CO adsorbed on hydroxylated MgO(111), with 13.1 bridging OH per nm² (coverage 1.09 per nm², intact) was studied in r2SCAN+rVV10 (remark: not checked against measurements), where its adsorption energy (negative if bound) equals -0.13 eV. EtSH adsorbed on bare anatase TiO2(001) (coverage 0.78 per nm², intact) was studied in HSE06-D3//r2SCAN+rVV10 (remark: not checked against measurements; the real surface's reconstruction is left out; the surface is metastable, as it has a lower form; at best metastable, as a reacted form is lower in r2SCAN+rVV10; a bond of the surface opens), where its adsorption energy (negative if bound) equals -1.34 eV. WCl5 on C-type (bixbyite) Y2O3(111) after fluorination to 3.1 bridging F per square nanometre (coverage 0.52 per nm², intact) was studied in r2SCAN+rVV10 (remark: not checked against measurements), where its adsorption energy (negative if bound) equals -3.50 eV. N2H4 bound to hydroxylated monoclinic HfO2(001), areal density of bridging OH 7.6/nm² (coverage 0.95 per nm², intact) was studied in r2SCAN+rVV10 (remark: not checked against measurements), where its adsorption energy (negative if bound) equals -1.49 eV. Within r2SCAN+rVV10, MoCl5 adsorbed on bare Al(111) (coverage 0.91 per nm², intact) (remark: this method missed its lab check) is found to have an adsorption energy (negative if bound) of -3.80 eV. SiH3Cl adsorbed on (111)-oriented, Ni/Si-terminated NiSi after prior adsorption of 8.6 CO per nm² (1.16 nm² cell) was studied in optB88-vdW//rev-vdW-DF2 (remark: the same calculation in rev-vdW-DF2 missed its lab check on clean surfaces; the surface itself rearranges), where its adsorption energy (negative if bound) equals -0.53 eV and its change in adsorption energy from the clean surface (positive if weaker) equals -0.12 eV. Within RPBE-D3//r2SCAN+rVV10, Si2H6 adsorbed on bare GaN(10-10) (coverage 1.01 per nm², intact) (remark: not checked against measurements; at best metastable, as a reacted form is lower in r2SCAN+rVV10) is found to have an adsorption energy (negative if bound) of -0.64 eV. H2O2 adsorbed on PF3-precovered Ir(111) with 2.9 PF3 per nm² (1.03 nm² cell) was studied in RPBE//rev-vdW-DF2 (remark: the same calculation in rev-vdW-DF2 missed its lab check on clean surfaces), where its adsorption energy (negative if bound) equals -0.04 eV and its change in adsorption energy from the clean surface (positive if weaker) equals 0.03 eV.